* otherwise hydrogen-terminated diamond(110), reaction C2H4(g) → C2H4* (addition to dangling bonds; one C atom bonds to each site) at two top atoms that face each other across a trough (bare C and bare C), 1.07 nm² surface cell: r²SCAN+rVV10 length of the new C-C bond in the product (shorter of two) 1.56 Å, length of the new C-C bond in the product (longer of two) 1.56 Å